Calculated properties

CaTi2N3 (space group Immm); revTPSS; atomic volume 11.8 A^3/atom
Er2CuGe4O12 (space group P-1, No. 2), (121)-oriented surface; DFT (r2SCAN); surface energy γ 0.97 J/m2
RuSn (space group Pm-3m), (110) surface; DFT (r2SCAN); vacuum work function 4.63 eV
Ba2ZnSi2O7 (space group C2/c); r2SCAN+rVV10, averaged at 300 K; average hole effective mass 3.41 mₑ
Ca2GeO4 (space group Imma, No. 74); r2SCAN+rVV10; ΔE_f -2.77 eV/atom
Sr11Cu12MgSc12Se36 (space group Imm2); DFT (r2SCAN); ΔE_f -1.65 eV/atom
CaAg2S2 (space group P-3m1); DD-r2SCANH with spin-orbit coupling; E_g^dir − E_g (DD-r2SCANH) 0.00 eV
AgZn3InS5 (space group C2221, No. 20); DD-RSH-CAM with spin-orbit coupling; calculated DD-RSH-CAM minimum direct gap minus fundamental gap 0.00 eV